## cubic Y2O3 (Ia-3), Ca on Y's site next to Hf on Y's site, in its lowest form at each charge
hybrid DFT (HSE06) results
remark: not checked against measurements
relaxation volume of the defect with charge 0: -5.7 Å3
(dE_f/dε_∥)_min over orientations, (001) biaxial strain, tension positive, q = 0: 49 meV/%
max. slope of formation energy vs. (001) biaxial tensile strain across orientational variants of the defect, charge 0: 62 meV/%
dE_f/dε for uniaxial stress ∥ [110] (ε > 0 in tension, q = 0, min. over orientations): 2 meV/%
dE_f/dε for uniaxial stress ∥ [110] (ε > 0 in tension, q = 0, max. over orientations): 39 meV/%

## a-Ga-Zn-O (cation ratio Ga:Zn = 5:1), Zn atom (bonded to 4 O; 3.55 Å from the defect) at an O vacancy (charge 0; the missing O was bonded to 3 Ga; nearest metals Ga at 1.5 Å, Ga at 1.6 Å, Ga at 2.2 Å, Ga at 3.1 Å and Zn at 3.5 Å)
DFT (r2SCAN) results
remark: not checked against measurements; a learned potential made the glass; with the core hole its sign may differ
initial-state ΔBE(Zn 1s) vs. the Zn mean in the defect-free film: 0.28 eV
initial-state ΔBE(Zn 1s) vs. the same atom without the defect: -0.12 eV

## gaseous Fe(iPr-amd), name: (N,N'-diisopropylacetamidinato)iron
G0W0@ωB97X-D3(BJ)//ωB97X-D3(BJ) results
remark: not checked against measurements; a ground state's spin is unsure
ionization energy of occupied level 31, counted from the highest, degenerate levels grouped: 15.3 eV
ionization energy of occupied level 32, counted from the highest, degenerate levels grouped: 15.5 eV
ionization energy of occupied level 33, counted from the highest, degenerate levels grouped: 16.1 eV
ionization energy of occupied level 34, counted from the highest, degenerate levels grouped: 16.3 eV
ionization energy of occupied level 35, counted from the highest, degenerate levels grouped: 16.8 eV
ionization energy of occupied level 36, counted from the highest, degenerate levels grouped: 17.4 eV

## RuAl (Pm-3m), Ir migration by the vacancy mechanism, on Ru's site, paired with a vacancy of Ru
DFT (r2SCAN) results
Bader charge on Ir in the most stable configuration: -2.82 e
magnetic moment of Ir in the lowest-energy state: 0 Bohr magnetons
ground-state relaxation volume: -1.7 Å3
minimum Ir-Al distance in the ground state: 2.59 Å
minimum Ir-Ru distance in the ground state: 2.96 Å

## V_Si-4H complex near the Si3N4/Si(001) interface, 3.8 Å from interface 1 on the Si side
HISS results
remark: one site in one model; the defect moves or rebonds away from this site; includes a wider rearrangement of the stack; the carrier is trapped on other atoms nearby; not checked against measurements
ΔE_pass (molecular H2 reference, E_F at Si midgap, negative if exothermic): -3.23 eV

## hexagonal La2O3 (P-3m1), Ni on La's site, charge -2, spin 1/2, about C1 symmetry, nucleus: Ni with 3 O at 1.94 to 2.10 Å and 2 La at 3.00 to 3.02 Å, part of the defect and with the most spin
PBEsol on HSE06 geometries results
remark: transition-metal guests' couplings missed their lab check; the orbital term is left out, and may be large
⁶¹Ni anisotropic hyperfine interaction constant b (A_∥ = a + 2b): 69.5 MHz

## Sb5/Pt(111), energetically best arrangement flat on the substrate
r2SCAN+rVV10 results
shortest Sb-Sb distance in the cluster: 3.28 Å
shortest distance to a surface Pt atom: 2.54 Å
net Bader charge of the cluster: 3.27 e
net spin magnetization of the cluster by Hirshfeld partitioning: 0.0 Bohr magnetons
energy to detach the cluster from the support with its shape held frozen (positive if bound): 19.05 eV

## amorphous indium gallium zinc oxide with an atomic ratio of In:Ga:Zn = 3:1:1, O atom (of a hydroxyl; neighbours Zn at 1.97 Å (which has 4 O), In at 2.17 Å (6 O), In at 2.60 Å (6 O); H at 0.975 Å; 0.98 Å from the defect) at interstitial H (charge -1; as a hydroxyl; nearest metals Zn at 2.4 Å, In at 2.6 Å, Ga at 2.6 Å, In at 2.7 Å and In at 2.9 Å)
LAK on r2SCAN geometries results
remark: such values missed their lab check; a learned potential made the glass; metals trap two of the electrons, and in HSE06 such forms are almost never as stable as charge +1; includes a lasting rearrangement of the glass
NQCC C_Q for ¹⁷O: -5.45 MHz
EFG tensor asymmetry: 0.19

## a-Ga-Zn-O (cation ratio Ga:Zn = 1:2), Zn atom (bonded to 4 O; 3.43 Å from the defect) at interstitial H (charge +1; as a hydroxyl; nearest metals Zn at 2.2 Å, Ga at 2.5 Å, Zn at 2.5 Å, Zn at 2.9 Å and Ga at 3.0 Å)
DFT (r2SCAN) results
remark: not checked against measurements; a learned potential made the glass; without the cell's charged background, about 0.2 eV higher per unit of positive charge; with the core hole its sign may differ
initial-state ΔBE(Zn 1s) vs. the Zn mean in the defect-free film: 0.36 eV
initial-state ΔBE(Zn 1s) vs. the same atom without the defect: 0.13 eV

## the reactant complex of the gas-phase ligand exchange HfH3F + AlH3 → HfH4 + AlH2F, singlet
ωB97M-V//ωB97X-D3(BJ) results
remark: not checked against measurements
H − H(separated reactants) at 298 K: -164.5 kJ/mol

## Ni(iPr-dad)2 adsorbed on Al/Ni-terminated NiAl(110) precovered with 0.6 iPr-dad per nm², 1.64 nm² cell, iPr-dad: 1,4-diisopropyl-1,4-diazabutadiene
rev-vdW-DF2 results
remark: this method missed its lab check on clean surfaces
binding energy to the surface (negative if bound): -1.19 eV
adsorption energy penalty vs. the clean surface (positive = weaker binding): -0.03 eV

## amorphous In-Ga-Zn oxide (In:Ga:Zn = 1:3:2), Zn atom (bonded to 4 O; 2.81 Å from the defect) at an O vacancy with one H 2.6 Å away (charge -1; as H on metal; the missing O was bonded to 1 Ga and 3 Zn; the metals nearest to the vacant site are Ga at 1.5 Å, Zn at 1.7 Å, Zn at 1.8 Å, Zn at 3.0 Å and Ga at 3.3 Å)
DFT (r2SCAN) results
remark: not checked against measurements; a learned potential made the glass; metals trap two of the electrons, and in HSE06 such forms are almost never as stable as charge +1; without the cell's charged background, about 0.2 eV higher per unit of positive charge; with the core hole its sign may differ
initial-state ΔBE(Zn 1s) vs. the Zn mean in the defect-free film: 0.03 eV
initial-state ΔBE(Zn 1s) vs. the same atom without the defect: 0.06 eV

## the reaction Me-amd* → CH3NC(CH3)NCH2* + H* on Ru(10-15) precovered with 17.7 Si per nm², 1.35 nm² cell, Me-amd: N,N'-dimethylacetamidinate
harmonic transition-state theory on optB88-vdW//rev-vdW-DF2 results
remark: the same calculation in rev-vdW-DF2 missed its lab check on clean surfaces' barriers; the surface itself rearranges; the layer rearranges into a lower form than its reference; the layer is metastable; a lower path, on which other bonds change too, may exist
log10 of the forward rate coefficient in s⁻¹ at 200 °C: -3.8
log10 of the forward rate coefficient in s⁻¹ at 300 °C: -0.9
log10 of the forward rate coefficient in s⁻¹ at 400 °C: 1.1

## an In dangling bond (backed by two P and one O) with added OH near the interface of Al2O3 on In-terminated InP(001), 0.4 Å into the InP from interface 1, the upper cation-terminated (001) face of InP against Al2O3
HISS results
remark: one site in one model; includes a wider rearrangement of the stack; the site was built around H, so may be tight; a lower structure may be missing; the passivant also bonds to other atoms; not checked against measurements
OH binding energy (positive = bound), free-radical reference, Fermi level at the top of the InP valence band: 2.55 eV
energy released on binding a free OH radical, Fermi level at the middle of the InP band gap: 3.40 eV

## wurtzite GaN, arsenic on the nitrogen site adjacent to calcium on the gallium site, charge 0, spin 1/2, about C3v symmetry, nucleus: Ga with 3 N at 1.91 to 1.95 Å and 1 As at 2.28 Å, 2.28 Å from the atom with the most spin, mean of 3 alike
hybrid DFT (HSE06) results
⁶⁹Ga nuclear quadrupole coupling eQV_zz/h: 20.2 MHz
asymmetry parameter of the electric-field-gradient (EFG) tensor: 0.64
net spin within the atom's Voronoi cell: 0.009 electrons
N_s↑ − N_s↓ in the atom's PAW sphere: -0.003 electrons
PAW-sphere p spin population of the atom: -0.002 electrons
integrated d spin density inside the atomic PAW sphere: 0.006 electrons

## B_1 on Rh(100)
transition-state theory on PBEsol with r2SCAN+rVV10's prefactor results
remark: the same calculation in r2SCAN+rVV10 missed its lab check on barriers; the saddle lies beneath the surface
jump rate per path along the easiest diffusion direction at 25 °C: 9.3e-11 s⁻¹
jump rate per path along the easiest diffusion direction at 100 °C: 4.4e-06 s⁻¹
jump rate per path along the easiest diffusion direction at 250 °C: 0.97 s⁻¹
jump rate per path along the easiest diffusion direction at 400 °C: 890 s⁻¹